DFT results

trigonal LaLuO3 (lanthanum lutetium oxide) (P3m1), at 12 GPa by PBEsol → change in cell volume -7.483 %
orthorhombic Ni2CuAl (Pmmm) by AM05 → mean atomic volume 11 A^3/atom
trigonal CsPbTlCl6 (P312), +2% biaxial strain in the (11-20) plane, other dimensions held by HISS → calculated minimum direct band gap 3.668 eV
tetragonal In2Al3As5 (I-4m2) by r2SCAN0 → calculated minimum direct band gap 2.635 eV
monoclinic LuSc2Sn3O6 (C2/m) by SevenNet-l3i5 (machine-learned potential) → mean atomic volume 16 A^3/atom
tetragonal CaMgGa3 (I-4m2) by AM05 → formation enthalpy -0.4 eV per atom
RbLiCdTe2 (I-4m2) by r²SCAN → mean atomic volume 33 A^3/atom
cubic Sr3ZnO (Pm-3m) by HSE06 → density of states within about 0.2 eV of the Fermi energy 0.620 states/eV per atom
Al7P3Bi2Sb2 (R3m) by LDA → calculated energy gap 0.0 eV
La3ScS (Pm-3m) by LDA → B0 55 GPa
rhombohedral In2Ga5P3As4 (R3m) by LDA → mean atomic volume 22 A^3/atom
δ-tungsten carbide, +3% biaxial strain in the (11-20) plane by LDA (VWN) → calculated energy gap 0.0 eV; vs measured: unstrained WC (P-6m2): band gap = 0 eV (a metal, no gap)